We ran r²SCAN+SOC on the (001) face of La5RuTe4 in I4/m, no. 87 (6.4 Å slab) and found that its WF is 3.06 eV.
We ran HSE06 on the (110) face of Ru2Ir3Zn in P4/mmm, no. 123 (5.7 Å slab) and found that its WF is 5.03 eV.
When the (100) face of SrCuNiP2 in I-4m2, no. 119 (12.0 Å slab) is calculated with LDA, the WF is 3.71 eV.
When a (010)-oriented slab of Sc2PtPdGa4 (ca. 8 Å thick, in the ordered crystal's own setting) is calculated with r2SCAN, the WF is 4.36 eV.
When the (101) face of Nb4VGa3 in I4/mcm, no. 140 (11.1 Å slab) is calculated with HSE06, the WF is 3.95 eV.
We ran PBEsol on the (101) surface of VWGe4 in P4/mmm (9.1 Å film) and found that its WF is 4.88 eV.
We ran BEEF-vdW on the (10-10) face of Sc6IrAs2 in P-62m, no. 189 (12.6 Å slab) and found that its WF is 3.27 eV.
We ran PBEsol on the (010) face of Sc3Zn4Al2 in C2/m, no. 12 (6.5 Å slab) and found that its WF is 4.15 eV.
When the (100) face of LaAu2ZnGa in I-4m2, no. 119 (4.3 Å slab) is calculated with HSE06, the WF is 3.99 eV.
When the (100) face of CoAu2Zn5 in I4/mmm, no. 139 (9.8 Å slab) is calculated with HSEsol (remark: doubtful), the WF is 4.55 eV.
When a (110)-oriented slab of FeIr4Zn (~8 Å thick, outermost Fe replaced by Co) is calculated with r2SCAN (remark: doubtful), the WF is 5.14 eV.
We ran HSE06 on the (010) face of Ru3Ga2Al in Cmmm, no. 65 (6.3 Å slab) and found that its WF is 4.70 eV.
We ran WC on the (110) surface of Y2ScZn in P4mm (9.7 Å film) and found that its WF is 2.38 eV.
We ran optB88-vdW on the (110) surface of MgZrPd2 in P4/mmm (6.8 Å film) and found that its WF is 4.18 eV.
We ran r²SCAN+rVV10 on the (010) surface of V4Cr3 in Cm (5.8 Å film) and found that its WF is 4.14 eV.
We ran TM on the (110) face of Y4AuAl3 in P4/mmm, no. 123 (10.1 Å slab) and found that its WF is 3.46 eV.